Simulation summary

At the harmonic transition-state theory on r²SCAN+rVV10//rev-vdW-DF2 level, the reaction CCCC* → 2 C2* on Si-terminated CoSi2(111) (remark: the same calculation in rev-vdW-DF2 missed its lab check on barriers; the surface itself rearranges) shows a log10 of the forward rate constant in s⁻¹ (200 °C) of 5.1, a log10 of the forward rate constant in s⁻¹ (300 °C) of 6.6, a log10 of the forward rate constant in s⁻¹ (400 °C) of 7.7 and a log10 of the backward rate constant in s⁻¹ (300 °C, per site at unit coverages) of 7.7.

At the LAK on r²SCAN geometries level, an O atom (bonded to 4 In at 2.11 to 2.58 Å) in amorphous mixed oxide of indium, gallium and zinc in the atomic proportions 5:1:3 (quenched structure 3, no defects) (remark: such values missed their lab check; a learned potential made the glass; the sign means little, as η is near 1) shows a quadrupole coupling C_Q of ¹⁷O of 0.85 MHz.

According to r²SCAN + T-matrix and Boltzmann transport, Gd on Si's site in 4H-SiC (P63mc) (4H polytype, quasi-cubic (k) Si site, charge -1, no free-carrier scattering, averaged over directions) (remark: this method missed its lab check on dopants that give free carriers; the defect's scattering is probably a little low; rough, as it's largely extrapolated to long waves) has a lattice thermal conductivity at 300 K (1e21 defects/cm³) of 37.4 W/(m K).

At the HSE06 (partly with r²SCAN force constants) + T-matrix and Boltzmann transport level, an Ag-for-Al substitution (AgAl) in α-Al2O3 (q = -2, Ag displaced from the lattice site, without electron-phonon scattering, isotropic average) (remark: the same calculation in r2SCAN missed its lab check on dopants that give free carriers; the defect's scattering is probably a little low; may not be converged in the phonon mesh) shows a lattice thermal conductivity at 300 K (1e17 defects/cm³) of 37.3 W/(m K), a lattice thermal conductivity at 300 K (1e18 defects/cm³) of 37.0 W/(m K), a lattice thermal conductivity at 300 K (1e19 defects/cm³) of 34.6 W/(m K), a lattice thermal conductivity at 300 K (1e20 defects/cm³) of 24.8 W/(m K) and a lattice thermal conductivity at 300 K (1e21 defects/cm³) of 10.5 W/(m K).

According to ωB97X-D3(BJ), the vapor-phase conversion of SiH3N(CH3)2 and Al(CH3)3 into SiH2(CH3)(N(CH3)2) and AlH(CH3)2 via exchange of ligands has an activation entropy at 298 K and 1 bar (from separated reactants, singlet path) of -197.4 J/(mol K) and a zero-point contribution to the activation enthalpy (from separated reactants, singlet path) of 14.5 kJ/mol.

At the LAK on r²SCAN geometries level, an O atom (bonded to 2 In and 1 Ga; 3.44 Å from the defect) at interstitial H (charge -1; as H on metal; nearest metals Zn at 1.7 Å, Ga at 1.7 Å, Ga at 3.1 Å, In at 3.4 Å and In at 3.4 Å) in a-InGaZnO4 (remark: such values missed their lab check; a learned potential made the glass; usually not the lowest form at this charge; includes a lasting rearrangement of the glass) shows a quadrupole coupling C_Q of ¹⁷O of 5.26 MHz.

At the PBE0-D3(BJ)//ωB97X-D3(BJ) level, the electron-induced heterolytic dissociation ScCl3(PH3) → ScCl3⁻ + PH3⁺ in the gas phase (remark: not checked against measurements) shows a thermochemical threshold energy at 0 K of 8.81 eV.

At the HSE06-D3(BJ)//r²SCAN+rVV10 level, the etch step (*Si)3SiBr + Br2(g) → (*Si)2SiBr2 + *SiBr (Br2 breaking the Si-Si back bond) on H-terminated Si(111) (one H per surface Si atom) (periodic slab with a lateral area of 1.15 nm²) (remark: r2SCAN+rVV10 missed its lab check on barriers; a lower path may exist) shows an activation barrier (from the adsorbed state) of 1.45 eV, a transition-state energy (relative to the separated reactants) of 1.10 eV, a reverse barrier (from an intermediate) of 0.37 eV and an overall barrier (largest rise from any state to a later one) of 1.45 eV.

According to r²SCAN+rVV10, the band of the bend of NH bonded to two Si (the higher in wavenumber of 2 such; 3 modes per cell) at the reacting site after the step N-H* + SiH2I2 → N-SiH2I* + HI on β-Si3N4(0001) with surface densities of 6.0 nm⁻² for NH2 and 6.0 nm⁻² for NH (lateral cell size 1.5 nm²) (remark: such values missed their lab check in r2SCAN+rVV10; the product may have lower forms) has a harmonic wavenumber of the band's lowest mode of 1177 cm-1, a harmonic wavenumber of the band's highest mode of 1243 cm-1, a harmonic wavenumber (as seen by a field normal to the surface) of 1233 cm-1 and a harmonic wavenumber (as seen by a field parallel to the surface) of 1196 cm-1.

At the ωB97M-V//ωB97X-D3(BJ) level, gaseous Fe(CO)3(NCMe) (name: (acetonitrile)tricarbonyliron) (remark: not checked against measurements; a ground state's spin is unsure) shows an adiabatic ionization energy of 5.84 eV.

According to r²SCAN ΔSCF on r²SCAN+rVV10 geometries, a Si atom (bonded to 3 C and Cl) of intact adsorbed SiMe3Cl on distorted, bare (100) slab of cubic TaN (adsorbed at an areal density of 0.65/nm²) (remark: not checked against measurements; the thin slab distorts; the surface is metastable, as it has a lower form; the slab is probably too thin, so it may be 0.4 eV off; at best metastable, as a reacted form is lower) has an initial-state part of the Si 2p3/2 shift (relative to Si bonded to 3 C and Cl in gaseous SiMe3Cl, after adding the adsorbate-free surface's work function) of 1.13 eV.

According to HSE06-D3(BJ)//r²SCAN+rVV10, the reaction PH2* → PH* + H* (decomposition of an adsorbed fragment; the group's H moves to a surface Si atom that is two bonds from its site, and its P atom bonds to a surface Ge atom that is two bonds from its site) at the two atoms of one dimer (Si-PH2 and Si-H) on otherwise clean Si(001)-2×1 with one Ge atom in the nearest like top site not bonded to the site (2.36 nm² slab cell) (remark: not checked against measurements; a bare dimer is flat rather than buckled in some state; its electronic state is in doubt) has a reaction energy of 0.06 eV.

According to optB88-vdW//rev-vdW-DF2, the decomposition of CHC(CH)CH* to CHCCH* + CH* on the Si-terminated (10-11) facet of hexagonal-phase MoSi2 (remark: not checked against measurements) has a reaction energy (each species adsorbed separately) of 0.08 eV.

At the HSE level, an O interstitial (O(i)) in hexagonal La2O3 (charge +1, spin 1/2, about Ci symmetry, nucleus: O with 1 O at 1.32 Å and 3 La at 2.55 to 2.60 Å, part of the defect and with the most spin, mean of 2 alike) (remark: this charge is never the stable one; the sign means little, as η is near 1) shows a quadrupole coupling eQVzz/h of ¹⁷O of 14.8 MHz and a field-gradient asymmetry η of 0.92.

According to r²SCAN, AlRu (Pm-3m) (tensile loading in the [100] direction, uniaxial stress state) has a distance between the Ru-Ru neighbours that the load stretches most (at 12.5% tensile strain) of 3.354 Å, a distance between the Ru-Ru neighbours that the load stretches most (at 15% tensile strain) of 3.428 Å, a distance between the Ru-Ru neighbours that the load stretches most (at 16.4% tensile strain) of 3.470 Å, a distance between the Ru-Ru neighbours that the load stretches most (at 17.5% tensile strain) of 3.503 Å, a distance between the Ru-Ru neighbours that the load stretches most (at 18.1% tensile strain) of 3.521 Å and a distance between the Ru-Ru neighbours that the load stretches most (at 18.8% tensile strain) of 3.540 Å.

At the HSE06 on r²SCAN+rVV10 geometries level, monolayer SnSe in the SnS structure (at +2% strain along the zigzag axis with the other axis held, uniform polarization reversal at fixed lattice) (remark: not checked against measurements; not at this method's own saddle) shows a switching barrier of 55.84 meV per 4-atom cell.

According to optB88-vdW//rev-vdW-DF2, the reaction Pt(CH3)2(Cp)* → Pt(CH3)2* + (Cp)* on Si-terminated PtSi(011) (axes b < a < c) (remark: the same calculation in rev-vdW-DF2 missed its lab check; the barrier may be far too high, as the path may not begin at the reactant's lowest pose) has an activation barrier from the adsorbed reactant of 0.32 eV.

According to GGA-PBEsol, polar orthorhombic (Pca21) Hf0.5Zr0.5O2 with La on 12.5% of the cation sites and W on 6.25% of the cation sites (stress-free, one quasi-random Hf13Zr13La4W2O64 cell, single domain, axis 1 the long one and 3 along the polarization as counted from fluorite) (remark: not checked against measurements) has an elastic constant C44 of 68 GPa, an elastic constant C55 of 57 GPa and an elastic constant C66 of 88 GPa.

According to HSE06-D3(BJ)//r²SCAN+rVV10, the reaction O-H* + SiMe3(OMe) + MeNH2 → O-SiMe3* + MeOH + MeNH2 (first ligand exchange) on α-cristobalite SiO2(101) with 4.9 single Si-OH groups per nm² (1.63 nm² slab cell) (remark: r2SCAN+rVV10 missed its lab check on barriers; the saddle may be that of another motion) has an activation barrier (from the adsorbed state) of 1.23 eV, a transition-state energy (relative to the separated reactants) of -0.49 eV, a reverse barrier (from the adsorbed products) of 1.15 eV and an overall barrier (largest rise from any state to a later one, desorption included) of 1.34 eV.

At the PBE0-D3(BJ) on r²SCAN+rVV10 geometries level, one triplet O2 molecule in Si36F8O68 model of FSG (SiOF) containing 7 atom % F (bottleneck geometry for a single cell: centre to nearest atom of the empty glass 2.51 Å, shortest guest–glass separation O···F 2.64 Å) (remark: not checked against measurements; the glass is a bond-switching model; the search can miss sites where the gas takes an electron or reacts) shows a barrier to permeation (highest point of the easiest path through the glass, relative to the free gas) of 0.13 eV and a barrier to diffusion (highest point of the easiest path through the glass, relative to the lowest site) of 0.32 eV.

At the LDA level, a parallel bilayer of WS2 on MoS2 sliding from AbA BcB to AbA CaC stacking (atomic planes listed from the bottom, A/B/C for anions, layers strained to share one in-plane unit cell) (remark: not checked against measurements) shows a lattice constant of 3.126 Å, a change in the electrostatic potential step (vacuum above minus below) of 164.9 mV, a switchable 2D polarization (half the magnitude of the change in the vertical dipole per area) of 0.730 pC/m, a sliding barrier (out of AbA CaC stacking) of 19.30 meV per unit cell, a sliding barrier per area (out of AbA CaC stacking) of 2.281 meV/Å² and a sliding barrier (out of AbA BcB stacking) of 17.76 meV per unit cell.

According to r²SCAN+rVV10, ZrCl4 adsorbed on OH/H2O-terminated GaN(0001), 3 OH and 1 H2O per 4 top Ga atoms (associative (non-dissociative) adsorption at 0.95 nm⁻²) (remark: partly dissociated, with a bond stretched by over 18%; the slab has an unscreened polarization field; the surface is metastable, as it has a lower form; at best metastable, as a reacted form is lower in r2SCAN+rVV10) has a shortest bond from adsorbate Zr to surface O of 2.22 Å, a shortest hydrogen bond (O-H···Cl, from the surface's H to the acceptor) of 1.89 Å and a largest change in Zr-Cl bond length on adsorption of 0.446 Å.

At the rev-vdW-DF2 level, O2 adsorbed on Si/Ti-terminated Ti5Si3(0001) (remark: this method missed its lab check on binding energies; the program warned about an electronic state; some starts fell apart, so it may be short-lived) shows a harmonic free energy of adsorption at 10 Pa (200 °C) of -1.21 eV, a harmonic free energy of adsorption at 10 Pa (300 °C) of -0.96 eV and a harmonic free energy of adsorption at 10 Pa (400 °C) of -0.72 eV.

According to scalar-relativistic r²SCAN, an isolated pair of neutral Co and In atoms (lowest electronic state found, classical scattering by the repulsive part of the potential, In striking Co at rest, by laboratory energy) (remark: not checked against measurements) has a nuclear stopping cross section (at 295 eV) of 574 eV Å², a nuclear stopping cross section (at 884 eV) of 1070 eV Å², a nuclear stopping cross section (at 2948 eV) of 1920 eV Å² and a nuclear stopping cross section (at 8845 eV) of 3100 eV Å².

According to transition-state theory on optB88-vdW//r²SCAN+rVV10, the reaction MoCp2H2 → MoH(C5H5)2* + H* (MoCp2H2 = bis(cyclopentadienyl)dihydridomolybdenum) on clean Mo(110) surface (cell footprint 1.12 nm², gas pressure set to 10 Pa) (remark: r2SCAN+rVV10 missed its lab check on sticking probabilities; a lower path may exist; the saddle may be that of another motion) has a log10 of the reaction probability per collision (250 °C) of 0.0.

At the detailed balance with unit sticking on rev-vdW-DF2 level, the SiHCl3 adsorbate on W(110) (remark: this method missed its lab check on binding energies; some starts fell apart, so it may be short-lived) shows a log10 of the desorption rate constant in s⁻¹ (200 °C) of 10.8, a log10 of the desorption rate constant in s⁻¹ (300 °C) of 11.6 and a log10 of the desorption rate constant in s⁻¹ (400 °C) of 12.2.

At the CCSD(T)//ωB97X-D3(BJ) level, the gas-phase dissociative electron attachment e⁻ + AlH3(C2H4) → AlH2(C2H4) + H⁻ (remark: not checked against measurements) shows a thermochemical threshold energy at 0 K of 2.18 eV.

According to GGA-PBEsol, interstitial B at the Σ3 (112)[1-10] symmetric tilt grain boundary in CsCl-type NiAl (with 1.24 solute atoms per square nanometre) (remark: not checked against measurements) has a segregation energy from the same sort of site in bulk NiAl (negative if bound) (most stable site) of -1.82 eV.

At the r²SCAN+rVV10 level, tricarbonyl(1,3-cyclohexadiene)ruthenium adsorbed on a full inhibitor layer of butanal (bound by butanal → C4H7O* + ½ H2; 3.8 per nm²) on bare Ru(0001) (1.57 nm² cell) shows a shortest distance from the molecule's H to an inhibitor's O of 2.27 Å, a height of the precursor's Ru above the undisturbed layer's top heavy atom of 1.9 Å and a net Bader charge of the adsorbed molecule of -0.01 e.

At the r²SCAN+rVV10 level, a short-circuited RhAl(110)/wurtzite GaN(0001)/RhAl(110) capacitor (8 cation planes thick, CsCl-type RhAl strained to fit the film, abrupt single-domain model, at the interface that the polarization points toward) (remark: not checked against measurements; the electrode is strained by up to 7.4%) shows an areal density of contacts from the film's Ga to the electrode's Rh of 11.4 per nm², a shortest length of contacts from the film's Ga to the electrode's Rh of 2.51 Å, a mean length of contacts from the film's Ga to the electrode's Rh of 2.68 Å, an areal density of contacts from the film's Ga to the electrode's Al of 9.1 per nm², a shortest length of contacts from the film's Ga to the electrode's Al of 2.87 Å and a mean length of contacts from the film's Ga to the electrode's Al of 2.89 Å.

At the HSE06 on r²SCAN geometries level, an O atom (bonded to 3 In and 1 Zn; 3.60 Å from the defect) at interstitial H (charge +1; as a hydroxyl; nearest metals Zn at 2.6 Å, In at 2.7 Å, Zn at 2.8 Å, In at 2.9 Å and In at 3.2 Å) in amorphous ternary oxide containing indium and zinc in a mole ratio of 5 to 1 (remark: such values missed their lab check; a learned potential made the glass) shows a quadrupole coupling C_Q of ¹⁷O of 3.51 MHz.

According to r²SCAN, H at an interstitial site in amorphous In-Ga oxide (In:Ga = 3:1 at. ratio) (in charge state +1, bonded as H–O(Ga)2 with O–Ga distances 1.91, 1.95 Å, next O 1.88 Å from H) (remark: a learned potential made the glass; this method's wavenumbers just missed their lab check) has a harmonic O-H stretch wavenumber of 3416 cm-1, a O-H bond length of 0.978 Å and a Bader charge of H of 0.59 e.